DFT results

According to HSE06 on r2SCAN geometries, an In atom (bonded to 5 O at 2.05 to 2.21 Å) in InGaZnO₄ (amorphous, low density, 4.75 g/cm³) (quenched sample no. 1, free of defects) (remark: such values missed their lab check, which had only other elements; a learned potential made the glass) has a ¹¹⁵In NQCC (C_Q) of 323 MHz.